Calculated properties

Q: What does harmonic transition-state theory on r2SCAN+rVV10//rev-vdW-DF2 give for the reaction Al(acac)(CH3)2* → Al(acac)(CH3)* + CH3* on Rh(111) (acac: acetylacetonate) (remark: the same calculation in rev-vdW-DF2 missed its lab check on barriers; the slab's lower magnetic state isn't used)?
A: The log10 of the backward rate constant in site⁻¹ s⁻¹ at 300 °C and unit coverages is 8.4 and the log10 γ at 300 °C, γ = reaction probability per gas-surface collision is 0.0.

Q: What does LAK on r2SCAN geometries give for an O atom (bonded to 4 In; 3.25 Å from the defect) at interstitial H (charge -1; as a hydroxyl; nearest metals Ga at 2.3 Å, In at 2.7 Å, Ga at 2.9 Å, In at 2.9 Å and Ga at 2.9 Å) in amorphous In-Ga-Zn oxide (In:Ga:Zn = 2:2:1) (remark: such values missed their lab check; a learned potential made the glass; metals trap two of the electrons, and in HSE06 such forms are almost never as stable as charge +1)?
A: The ¹⁷O quadrupole coupling constant (C_Q) is 3.26 MHz.

Task: estimate the optB88-vdW//r2SCAN+rVV10 result for the reaction C2H3O2* + H2O → AcOH + OH* at a full inhibitor layer of acetic acid (bound by AcOH → C2H3O2* + ½ H2; 7.4 per nm²) on clean W(110) (1.48 nm² periodic slab model) (remark: r2SCAN+rVV10 missed its lab check on layers' densities and losses).
Answer: E(adsorbed products) − E(separated reactants) 1.00 eV, net reaction energy with reactants and products at infinite separation 1.14 eV, overall reaction energy, separated reactants to separated products (annealed surface) 0.64 eV and E_des of the gaseous product 0.15 eV

Q: What does ωB97M-V//ωB97X-D3(BJ) give for the reactant complex of the gas-phase ligand exchange Al(CH3CH(CH3)O)(CH3)2 + Zn(C2H5)2 → Al(CH3CH(CH3)O)(C2H5)(CH3) + Zn(C2H5)(CH3) (singlet spin state) (remark: not checked against measurements)?
A: The 298 K enthalpy referenced to the isolated reactants is -85.8 kJ mol⁻¹.

Q: What does r2SCAN give for an excess chlorine atom in a-Ti42Si8N50 (in one cell, at the most stable site, with nearby atoms Si 2.16, Ti 2.55, Ti 3.09 Å away, without zero-point energy) (remark: not checked against measurements; the glass itself settled at a site, which makes this unsure; a site's energy may be too low, if the glass itself settled; a most stable site has a host atom moved to another place, and a lower one may have been missed; a learned potential made the glass)?
A: The absorption energy per atom at the most stable site relative to Cl2 gas is -1.77 eV.

Task: estimate the DLPNO-CCSD(T)/CBS//B3LYP-D4 plus ωB97M-V/SMD solvation result for the aqueous cleavage of the Al-N bond of [Al(OH)3-NH2]⁻ (a cluster model of AlN in an alkali) by water (hydrolysis in pure H₂O, 3 explicit waters in addition to the reactants) (remark: this method missed its lab check; the metal has fewer neighbors than in many solids, so may react far more easily than its film; the metal may hold too few waters; ωB97M-V's barriers on metals are below measured ones).
Answer: ΔG‡ at 25 °C (maximum rise in G from the reactants or any prior minimum) 3.5 kJ mol⁻¹ and log10 k (Eyring, per bond, k in s⁻¹, 25 °C, pure water) 12.2

Q: What does transition-state theory on rev-vdW-DF2//r2SCAN+rVV10 give for the reaction MoOF4 → MoF4* + O* at a full inhibitor layer of acetylacetone (enol) (bound by Hacac → C5H7O2* + ½ H2; 3.3 per nm²) on bare Mo(110) (1.54 nm² cell, gas at 10 Pa) (remark: not checked against measurements; each molecule is taken to wait as the bound ion; from a constrained structure, not a true saddle; the adsorbed precursor is ionized, so this holds only at about one per cell; the product can fall back, so it assumes a further step that takes 1 s; with estimated vibrations)?
A: The log10(r_net / s⁻¹) per site at 250 °C, competing reactions neglected is -17.6, the log10(r_net / s⁻¹) per site at 400 °C, competing reactions neglected is -16.7 and the log10(r_net / s⁻¹) per site at 550 °C, competing reactions neglected is -16.0.

Task: estimate the r2SCAN with semicore states result for an O atom (bonded to 4 In at 2.08 to 2.23 Å) in amorphous oxide of In and Ga in the atomic ratio 3:1 (quenched sample no. 3, free of defects) (remark: such values missed their lab check; a learned potential made the glass).
Answer: ¹⁷O quadrupole coupling constant (C_Q) -2.30 MHz